Calculated properties

* 4H-SiC (space group P63mc), Mg on Si's site next to vanadium (V, which isn't a vacancy) on Si's site, in its lowest form at each charge: HSE06 (remark: its two charges lie on unlike sites or axes; not checked against measurements) thermodynamic transition level ε(-1/-2) relative to the valence band maximum at a hydrostatic volumetric strain of -1.5% 2.084 eV, thermodynamic transition level ε(-1/-2) relative to the valence band maximum at a hydrostatic volumetric strain of +1.5% 1.980 eV, Fermi level above E_V at which the stable charge state changes between -1 and -2, with -2% biaxial strain in the (001) plane 1.995 eV, Fermi level above E_V at which the stable charge state changes between -1 and -2, with +2% biaxial strain in the (001) plane 1.887 eV, (-1/-2) charge transition level above the VBM at -1% strain under uniaxial stress along [100], most favorable defect orientation 1.938 eV, (-1/-2) charge transition level above the VBM at +1% strain under uniaxial stress along [100], most favorable defect orientation 1.968 eV
* monoclinic hafnium(IV) oxide (space group P21/c), niobium substituting for hafnium adjacent to silicon substituting for hafnium, charge-state-specific ground-state geometry: HSE06 (remark: the supercell may bias an open shell's anisotropy; not checked against measurements) thermodynamic transition level ε(+1/0) relative to the valence band maximum at a hydrostatic volumetric strain of -1.5% 4.133 eV, thermodynamic transition level ε(+1/0) relative to the valence band maximum at a hydrostatic volumetric strain of +1.5% 3.998 eV, Fermi level above E_V at which the stable charge state changes between +1 and 0, with -2% biaxial strain in the (001) plane 4.216 eV, Fermi level above E_V at which the stable charge state changes between +1 and 0, with +2% biaxial strain in the (001) plane 3.981 eV, CTL (+1/0) referenced to the valence band edge at -1% strain, uniaxial loading along [100] 4.124 eV, CTL (+1/0) referenced to the valence band edge at +1% strain, uniaxial loading along [100] 3.989 eV